First-principles data

| Compound | Space group | Theory | Colour CIELAB (L*) | Colour CIELAB (a*) | Colour CIELAB (b*) | Colour CIELAB (C*) |
|---|---|---|---|---|---|---|
| Ca$_2$LaRu | Cmcm, #63 | r2SCAN+rVV10 | 78 | -1 | 5 | 5 |
| HfMnSb$_2$ | P$\bar{3}$m1, #164 | r²SCAN | 72 | 1 | -2 | 3 |
| Mg3Rh3Sb | R-3m | r²SCAN | 82 | -5 | 5 | 8 |
| ordered Ta$_{0.75}$Nb$_{0.25}$Zn$_2$ | P3m1, #156 | r²SCAN | 77 | 4 | 4 | 6 |
| NiCuZn$_6$ | I4/mmm, #139 | r²SCAN | 83 | -4 | -2 | 5 |
| CaPdP | I41md | r²SCAN | 73 | -3 | 8 | 9 |
| Hf$_2$GeC MAX phase | - | r²SCAN | 77 | 0.00 | 0.00 | 0.00 |
| rocksalt europium(II) oxide | - | r²SCAN | 57 | 4 | 13 | 14 |
| Y2RhAs2 | P63/mmc | r²SCAN | 64 | 4 | -2 | 5 |
| CaRh3Ge7 | R-3c | r²SCAN | 77 | 1 | -1 | 1 |
| HfNiRhGa | F$\bar{4}$3m, #216 | r²SCAN | 69 | 4 | -7 | 8 |
| BaGa$_2$Al$_2$ | I4/mmm, #139 | r²SCAN | 82 | -2 | -1 | 3 |
| BaPt$_2$Zn$_9$ | I4$_1$/amd, #141 | r²SCAN | 82 | 3 | 4 | 5 |
| 2H-VTe2 | P63/mmc | r2SCAN+rVV10 | 70 | 0.00 | -3 | 3 |
| Y$_6$As$_3$TeS$_2$ | C2/m, #12 | r²SCAN | 51 | -5 | -13 | 14 |
| Ta$_4$ZnGa | P4/mcc, #124 | r²SCAN | 78 | -2 | 2 | 3 |
| Ti$_6$IrAu | Pm$\bar{3}$, #200 | r²SCAN | 82 | 0.00 | 11 | 11 |
| ordered Zr$_{0.5}$Ti$_{0.5}$Co | P4/mmm, #123 | r²SCAN | 75 | 1 | -3 | 4 |
| Cr$_2$MnAl | P4mm, #99 | r²SCAN | 75 | 1 | -1 | 1 |
| SrCuAu$_4$Sn$_2$ | R$\bar{3}$m, #166 | r²SCAN | 83 | 4 | 7 | 8 |
| Ba2Au2SnAs | P-6m2 | r²SCAN | 71 | 2 | 5 | 6 |
| Y3NiIr | C2/m | r²SCAN | 78 | -1 | 2 | 2 |
| ScNiIn$_5$ | P4/mmm, #123 | r²SCAN | 83 | -1 | 2 | 2 |
| Ni7Ir | Fm-3m | r²SCAN | 87 | 0.00 | -2 | 2 |